tetragonal Au2Mo3 in I4/mmm
functional: DFT (r2SCAN)
calculated electronic band gap: 0.00 eV